HISS predicts that the (101̄0) surface of IST in P3̄m1 (7.5 Å thick film) (remark: doubtful: this k-mesh is coarse for a metal) has an ionization energy of 4.58 eV. HSE06 gives As substituting for Se (site 2 of 5) in Hg2Zn3Se5 in Cm (1 in 15) a computed widest gap near the Fermi level of 1.056 eV and a computed gap between filled and empty levels of 0.000 eV. r2SCAN+rVV10 predicts that substitutional Ni on the Rh site (next to 8 Rh and 4 V) in V-Rh-Ga compound VRh₆Ga in P4/mmm (1 of 24 replaced) has a substitution energy of 0.14 eV. vdW-DF3-opt1 predicts that substitutional Ag on the Au site in Au-Cu compound AuCu₂ in P6₃/mmc (25% Ag doping) has a density of states within about 0.4 eV of the Fermi level of 0.313 states/eV per atom. SevenNet-0 (machine-learned potential) gives Sr4Au2N in I4/mmm a volume of 30.0 Å³/atom. HSE06 predicts that substitutional Se on the Te site in sodium gold titanium telluride (NaAu₃TiTe₄) in P4̄3m (12.5% Se doping) has a lattice constant a of 6.454 Å, a mean distance from the doped site to its 5 nearest neighbours of 2.653 Å and a change in volume per atom of -2.169 %. LDA predicts that the (010) surface of PdNiTe in Pnma (3.7 Å film) (remark: doubtful: the gap is so narrow that the bands may be crossed or inverted) has a computed band gap of 0.02 eV. PBEsol gives a neutral Ba vacancy in barium ytterbium bismuth oxide (Ba₂YbBiO₆) in R3̄ (30-atom supercell, referenced to the pure elements) a defect formation energy of 8.52 eV. MVS predicts that ZrNb3V8 in P3m1 has a density of states within about 0.4 eV of the Fermi level of 1.240 states/eV per atom. r2SCAN predicts that the W-Co compound WCo₈ in I4/mmm (remark: doubtful: it includes the strain energy of another functional's geometry) has an energy of formation of 0.13 eV/atom. WC predicts that the (001) surface of Zr-Ru-Pd compound Zr₆Ru₅Pd in Immm (13.8 Å thick film) (remark: doubtful: it includes the strain energy of another functional's geometry) has a surface energy of 2.28 J/m2. r2SCAN gives substitutional Bi on the Sb site (10-fold site) in nickel antimonide (Ni₅Sb₂) in P1̄ (1 of 8 replaced) a substitution energy of 1.15 eV.